We ran DFT-r2SCAN on CoMgLa4 (F-43m, #216) and found that its interband ε2 (0.5 eV) is 112, its interband ε2 (0.75 eV) is 72, its interband ε2 (1 eV) is 59, its interband ε2 (1.25 eV) is 46, its interband ε2 (1.5 eV) is 34 and its interband ε2 (2 eV) is 24.
When Al2Y6SiS14 (P3, #143) is calculated with DFT-r2SCAN, the mean Bader basin volume (Y) is 14.5 Å³, the mean Bader basin volume (Al) is 4.7 Å³, the mean Bader basin volume (Si) is 5.4 Å³ and the mean Bader basin volume (S) is 27.2 Å³.
When SrMnGe (P4/nmm) is calculated with DFT-r2SCAN, the field gradient Vzz (Sr) is 1.85 ×10²¹ V/m², the field gradient's asymmetry (Sr) is 0.00, the quadrupole coupling size (Sr) is 13.6 MHz, the highest NQR line (Sr) is 2.27 MHz, the field gradient Vzz (Mn) is 1.25 ×10²¹ V/m² and the field gradient's asymmetry (Mn) is 0.00.
We ran DFT-r2SCAN on Zn11AuHf (C2/m, #12) and found that its interband ε2 (3 eV) is 25 and its interband ε2 (5 eV) is 5.3.
When Co2BaSbF8 (P-1, #2) is calculated with r2SCAN+U, the magnetic moment is 0.4 μB per atom.
We ran r2SCAN+U on OsFe2BiO8 (Cmmm, #65) and found that its electrons per atom (filled shells, Bi 6s) is 1.3, its band centre from the Fermi level (filled shells, Bi 6s) is -9.49 eV, its electrons per atom (filled shells, Bi 6p) is 1.1, its band centre from the Fermi level (filled shells, Bi 6p) is -5.61 eV, its electrons per atom (filled shells, Fe 3d) is 5.6 and its band centre from the Fermi level (filled shells, Fe 3d) is -6.77 eV.
When Ti6Sr2O11N2 (Cm, #8) is calculated with DFT-r2SCAN, the electrons per atom (filled shells, Ti 3d) is 2.0, the band centre from the valence band top (filled shells, Ti 3d) is -3.47 eV, the electrons per atom (filled shells, O 2p) is 5.0, the band centre from the valence band top (filled shells, O 2p) is -3.07 eV, the electrons per atom (filled shells, N 2p) is 4.1 and the band centre from the valence band top (filled shells, N 2p) is -1.62 eV.
We ran r2SCAN+rVV10 on Rb4OTe (Cmcm, #63) and found that its formation energy is -1.2 eV per atom.
We ran r2SCAN+U on CrGaNa2O4 (P2/m, #10) and found that its hole mass (along b) is 2.0 m_e and its hole mass (at 8° from the normal to the bc plane) is 26 m_e.
When Ta2ZnO6 (C2/m, #12) is calculated with DFT-r2SCAN, the nearest neighbours (Ta–O) is 1.80 Å and the nearest neighbours (Zn–O) is 1.94 Å.
We ran r2SCAN+rVV10 on TbCsS2 (P6_3/mmc, #194) and found that its electron density of states mass is 1.2 m_e, its effective density of conduction states at 300 K is 3.2e+19 per cm³, its distance to the next conduction band is 0.32 eV, its hole mass is 1.3 m_e, its hole density of states mass is 3.7 m_e and its effective density of valence states at 300 K is 1.8e+20 per cm³.
We ran DFT-r2SCAN on Ga6Pt4Ca (P-6m2, #187) and found that its states at the Fermi level per eV per atom of its element (Ca 3d) is 0.24, its states at the Fermi level per eV per atom of its element (Pt 5d) is 0.23, its states at the Fermi level per eV per atom of its element (Ga 4s) is 0.090 and its states at the Fermi level per eV per atom of its element (Ga 4p) is 0.31.
When SrAg2AlSe4 (I222) is calculated with r2SCAN+rVV10, the mean Bader charge (Ag) is 0.34 e, the mean Bader charge (Sr) is 1.55 e, the mean Bader charge (Al) is 2.23 e and the mean Bader charge (Se) is -1.11 e.
We ran DFT-r2SCAN on RhRuMnSb (F-43m, #216) and found that its electrons per atom (filled shells, Mn 3d) is 5.6, its band centre from the Fermi level (filled shells, Mn 3d) is -3.11 eV, its electrons per atom (filled shells, Ru 4d) is 7.7, its band centre from the Fermi level (filled shells, Ru 4d) is -2.70 eV, its electrons per atom (filled shells, Rh 4d) is 8.5 and its band centre from the Fermi level (filled shells, Rh 4d) is -3.28 eV.
We ran DFT-r2SCAN on K2Na2CeO4 (C2/m) and found that its electron mass (along b) is 12 m_e.
When Rb4N2Br3 (C2/c) is calculated with r2SCAN+rVV10, the nearest neighbours (N–N) is 1.17 Å, the nearest neighbours (Rb–N) is 2.92 Å and the nearest neighbours (Rb–Br) is 3.31 Å.